monoclinic HfO2, vacancy on the O sublattice next to substitutional Sn on the Hf site, at the O site with 3 Hf neighbors (average distance 2.08 Å), spin moment 0 μB in the +2 charge state and 1 μB in the +1 charge state, with the +1 charge state in a metastable structure by HSE06 (remark: one charge is never the lowest (negative U); such energies were too low in their lab check) -> classical (Franck-Condon) emission energy for radiative electron capture at charge +2 0.79 eV, vertical optical ionization energy, electron to the conduction band, initial charge state +1 3.92 eV